Computed values

Crystal, Case, Functional, Remark, Result
a-SiO2 (4.1 F/nm²), "etch step (*O)SiF3 + HCl(g) → *OH + SiClF3(g) (HCl breaking the last Si-O back bond; once the site has reacted with 2 HF), Si center with bond distances of 1.56, 1.57 and 1.57 Å to F and 1.60 Å to O before reaction, 1.60 Å bond cleaved, 1.45 nm² simulation cell", r2SCAN+rVV10, "this method missed its lab check on barriers; one patch of a glass that a learned potential made; one site of one small amorphous model; the surface is metastable, as it has a lower form", "E_act (adsorbed reactants → TS) 1.34 eV; barrier height relative to the separated reactants 1.08 eV; reverse barrier from the adsorbed products 0.93 eV; overall energy barrier (largest increase from any state to a subsequent one, including desorption) 1.34 eV"
Ge(100)-2×1 with both atoms of every dimer capped by a single H, "reaction Ge-H* + ZrCp(NMe2)3 → Ge-Zr(C5H5)(NMe2)2* + HNMe2 (ligand exchange on a hydrogen-ended surface), surface supercell of 1.28 nm²", r2SCAN+rVV10, not checked against measurements; a lower path may exist, barrier height referenced to the adsorbed state 0.21 eV; transition state energy with respect to the isolated reactants -0.45 eV; reverse barrier from the adsorbed products 0.72 eV; overall energy barrier including desorption (largest rise from any state to a later one) 0.53 eV